We ran PBEsol on CsHgSb (P6₃/mmc) and found that its density is 6.43 g cm⁻³ and its density of states at the Fermi energy is 0.04 per eV per atom.